Simulation summary

(101)-oriented α-cristobalite SiO2 with 4.9 single surface silanol groups per square nanometer, etch step (*O)3Si(NH2) + HCl(g) → (*O)3SiCl + NH3(g) (HCl replacing NH2), A_cell = 1.63 nm²
functional: transition-state theory on rev-vdW-DF2//r2SCAN+rVV10
remark: r2SCAN+rVV10 missed its lab check on barriers; a higher saddle may lie on the way; the saddle covers only a later part of the step
log10 reaction rate (s⁻¹ per free site, from gas, 1 Torr, 250 °C): 1.4
log10 reaction rate (s⁻¹ per free site, from gas, 1 Torr, 600 °C): 1.9
log base 10 of the per-second reaction rate constant of the adsorbed species at 25 °C: -0.2
log base 10 of the per-second reaction rate constant of the adsorbed species at 250 °C: 5.7
log base 10 of the per-second reaction rate constant of the adsorbed species at 600 °C: 8.8

Ge(110) with a full layer of F, one on each top Ge atom, etch step (*Ge)(*GeF)2GeF + NH3(g) → (*Ge)(*GeF)2Ge(NH2) + HF(g) (NH3 replacing F), 1.36 nm² slab cell
functional: transition-state theory on r2SCAN+rVV10
remark: this method missed its lab check on barriers; the products lie above the transition state
log10 of the rate per empty site in s⁻¹ for gas-phase reactant at 1 Torr crossing the barrier at 250 °C: 4.6
log10 of the rate per empty site in s⁻¹ for gas-phase reactant at 1 Torr crossing the barrier at 600 °C: 3.5
log10 of the kinetic constant in s⁻¹ for the adsorbed molecule passing over the barrier at 25 °C: 2.5
log10 of the kinetic constant in s⁻¹ for the adsorbed molecule passing over the barrier at 250 °C: 6.5
log10 of the kinetic constant in s⁻¹ for the adsorbed molecule passing over the barrier at 600 °C: 8.6